Task: estimate the PET-OMat-S (machine-learned potential) result for C substituting for N (site 2 of 3) in Ti8N4O (P-4m2) (1 in 8).
Answer: substitutional energy 1.8 eV

Task: estimate the BEEF-vdW result for Hf4Ti2OsRu (P4/mmm).
Answer: DOS within ~0.4 eV of EF 1.162 states/eV per atom and ΔE_mix vs. P4/mmm Hf2TiRu and P4/mmm Hf2TiOs -1.869 meV per atom

Task: estimate the r2SCAN result for Cd substituting for Cu in Ca2CuN2 (I4/mmm) (1 in 9).
Answer: a 3.532 Å, c-axis lattice parameter 12.44 Å, average bond length at the dopant site (2 nearest neighbors) 2.013 Å and relative change in mean atomic volume 1.277 %

Task: estimate the SG4 result for the (100) tetragonal ZrScS surface (P4/nmm) (3.6 Å thick layer).
Answer: DOS within ~0.2 eV of EF 0.996 states/eV per atom

Q: What does PBEsol give for rhombohedral ordered CdS0.2Se0.6Te0.2 (R3m)?
A: The formation energy is -0.5 eV/atom.

Q: What does r2SCAN give for the (010) monoclinic CuPtLa3 surface (C2/m) (4.0 Å thick layer)?
A: The surface energy is 0.9 J/m^2.

Q: What does HSE06 give for Zn2Cr3AlSe8 (R-3m)?
A: The formation energy is -0.9 eV/atom.

Q: What does TM give for rhombohedral InTi3S6 (R-3) (remark: doubtful: it includes the strain energy of another functional's geometry)?
A: The formation energy is -1.3 eV/atom.

Q: What does PBEsol give for a (001) film of Ni5SnAs2 (about 11 Å thick (on the ordered crystal's own axes))?
A: The a is 3.684 Å, the lattice constant b is 5.159 Å, the mean NN distance is 2.365 Å and the out-of-plane distance between the outermost atoms is 10.14 Å.

Q: What does optB88-vdW give for the (101) tetragonal Ta2La3N6 surface (I4/mmm) (7.9 Å thick layer) (remark: doubtful: it includes the strain energy of another functional's geometry)?
A: The surface energy is 1.5 J/m^2.

Task: estimate the r²SCAN+rVV10 result for a Br-on-S substitution (site 6 of 10) in trigonal Sn2Ti2ZrS10 (P3m1) (sublattice concentration 1/30) (remark: doubtful).
Answer: net spin magnetization integrated over the cell 0.387 μ_B and largest atomic spin magnetic moment 0.044 μ_B

Q: What does HSE06 give for monoclinic NbB4 (C2/m)?
A: The calculated band gap is 0.0 eV.